First-principles data

compound & symmetry & case & method & remark & magnetic moment per atom [Bohr magnetons per atom] & experiment \\
\hline
VNbO4 & Cmmm & -0.8% biaxial strain in the (001) plane & DFT (PBEsol) & - & 0.30 & - \\
FeMn2CGa & P4/mmm & - & TPSS & - & 0.91 & - \\
tetragonal Eu2Zn5Si3 & #99 & - & PBE+U & - & 1.41 & - \\
trigonal CrCoSeTe & #156 & - & DFT (r2SCAN) & - & 1.25 & - \\
rhombohedral CoNi3 & #166 & uniaxial strain ∥ [0001]: -1% & DFT (PBEsol) & - & 0.88 & unstrained Co0.25Ni0.75 (alloy, Fm-3m): saturation moment per atom 0.89 μB \\
orthorhombic TaVO4 & #65 & fixed TaNbO4 cell & DFT (PBEsol) & - & 0.31 & - \\
MnFe & P4/mmm & on the lattice of MnGa & DFT (PBE) & - & 2.99 & - \\
La2Co2O3Se2 & I4/mmm & spins alternating (101) planes & DFT (PBE) & - & 0.00 & - \\
orthorhombic MnFe2PdB2 & #35 & +3% biaxial strain parallel to (100), zero out-of-plane strain & DFT (PBEsol) & - & 0.90 & - \\
CdI2-type CoBr2 & - & FM & LDA+U & doubtful: the run may have ended in a false, metastable or unconverged electronic or spin state & 0.75 & - \\
hexagonal Sr3Cr2MoO9 & #194 & - & PBE+U & - & 0.00 & - \\
cubic Ni2CuAg & #216 & - & DFT (r2SCAN) & - & 0.22 & - \\